Simulation summary

the reaction CH3CH2CH2CH3* → CH3CH2CH2CH2* + H* on Si-terminated HfSi(210) (axes b < c < a) by harmonic transition-state theory on RPBE//rev-vdW-DF2 -> lg(k<sub>rev</sub>/s⁻¹) at 300 °C, site-normalised, unit coverages 10.9, common logarithm of the reaction probability per molecule striking the surface from the gas at 300 °C -15.6
Ti5Si3 [P63/mcm], interstitial N, under 1 bar of N2, if no compound forms by r2SCAN (remark: not checked against measurements; beyond the dilute limit, so only a formal value) -> common logarithm of the equilibrium N-to-host atom ratio in solid solution at 100 °C 47.3, common logarithm of the equilibrium N-to-host atom ratio in solid solution at 400 °C 23.9, common logarithm of the equilibrium N-to-host atom ratio in solid solution at 800 °C 13.1
reconstructed a-Al<sub>2</sub>O<sub>3</sub> surface with OH, further modified with 7.2 HCl per nm², recoil ejection of HCl from the surface, kick along the outward normal to the group HCl as a whole, which has no covalent bonds to the surface and whose Cl is outermost, 1.11 nm² cell at 0 K, one trajectory after a recoil of 0.3336 eV by r2SCAN molecular dynamics (remark: may be off, as the trajectory didn't conserve energy well; a learned potential made the glass) -> maximum restoring force on HCl 0.17 eV/Å, Δz of HCl at F<sub>max</sub> 0.61 Å, angle of departure from the surface normal as the recoiling HCl comes clear 23 °, lateral kinetic energy of HCl as it clears the surface 0.02 eV, KE_rot + KE_vib of HCl as it clears the surface 0.00 eV, kinetic energy in the slab upon escape of the HCl species 0.03 eV
a Si vacancy with added H near the interface of Si4O5N2 on Si(001), 3.4 Å into the Si from interface 1 by HSE06 (remark: one site in one model; a nearby site is lower; a lower state of another sort isn't counted; a broken-symmetry spin state; not checked against measurements) -> dissociation energy for release of a free H atom, defect charge q = 0 in both initial and final states 3.28 eV, energy required to remove H as a free atom with E<sub>F</sub> at the center of the Si bandgap 3.28 eV
HfO<sub>2</sub>:Ba (Pca2₁, 6.25% cation-site substitution, 3.12% of O sites vacant for charge balance), (111) film at -2% biaxial strain, one quasi-random Hf30Ba2O62 cell by r2SCAN+rVV10 -> average Born effective charge of Ba 2.88 e, average Born effective charge of Hf 5.16 e, average Born effective charge of O -2.59 e
O interface diffusion at the Cu(111) ∥ β-Si<sub>3</sub>N<sub>4</sub>(0001) CSL interface, matched at 9:1 surface cells, rotated by 0°, Si3N4 strained by -0.3% and -0.3% by r2SCAN (remark: this method missed its lab check; an idealized interface) -> activation energy for migration of interstitial O along [-101] 2.97 eV, activation energy for migration of interstitial O along [1-21] 2.97 eV
amorphous InGaZnO<sub>4</sub> surface carrying 6.9 × 10¹⁴ OH/cm², band of the bend of OH bonded to Ga and In (mixed with the bend of OH bonded to two Zn; the 4th highest in wavenumber of 4 such; 2 modes per cell) at the reacting site before the step O-SiH2(NEt2)* + H2O → O-SiH2(OH)* + HNEt2 (earlier: SiH2(NEt2)2 binds at O-H and loses NEt2 as HNEt2), 1.2 nm² cell by PBEsol (remark: not checked against measurements; one small patch, and a learned potential made the glass; rough, from few k-points) -> sum of the two in-plane components of the infrared intensity per cell 65 km/mol
bare GaAs(110), etch step COF2(g) → COF (on 1 As) + F (on 1 Ga) (COF2 breaking its C-F bond), 1.35 nm² cell by rev-vdW-DF2//r2SCAN+rVV10 (remark: not checked against measurements; the path starts from an adduct; the saddle covers only a later part of the step) -> ΔE‡ relative to the adsorbed reactants 0.02 eV, saddle-point energy relative to the separated-reactant asymptote -0.32 eV, overall activation energy (maximum energy increase from any state to any subsequent state) 0.02 eV
second saddle point along the reaction coordinate for Ge–O cleavage by OH⁻ in water (GeO modeled as a Ge(OH)-OGeOH cluster), 3 further explicit waters, etchant at 1 mol/L, associative path; at this point: 2 H transfers by ωB97M-V/SMD//B3LYP-D4 -> Ge(central)–O(leaving) Wiberg index 0.45, partial charge on the central Ge from IAO population analysis 0.78 e, intrinsic atomic orbital (IAO) charge of the departing oxygen -0.79 e
Cu interstitial near the amorphous HfO<sub>2</sub>/amorphous InGaZn<sub>4</sub>O<sub>7</sub> interface, 1.7 Å into the amorphous InGaZn4O7 from interface 2, bonded to 4 O at charge +3, bonded to 3 O + 2 Zn at charge +1 by r2SCAN (remark: one site in one model; one charge is only metastable; the glass itself may hold the carrier; includes a wider rearrangement of the stack; the defect moves or rebonds away from this site; its depth differs with its charge) -> E(+2/+1) − E<sub>V</sub>, with E<sub>V</sub> of amorphous InGaZn<sub>4</sub>O<sub>7</sub> 1.52 eV
CHCO* dissociation into CH* and CO* on Rh(100) by optB88-vdW//rev-vdW-DF2 (remark: the same calculation in rev-vdW-DF2 missed its lab check) -> activation barrier relative to the adsorbed reactant 0.36 eV
Pd in the Mo Σ17 (530)[001] symmetric tilt GB (bcc), one solute atom per 0.87 nm² by RPBE (remark: the same calculation in r2SCAN missed its lab check) -> segregation energy at the preferred site with respect to the substitutional position in bulk Mo (negative = exothermic) -1.11 eV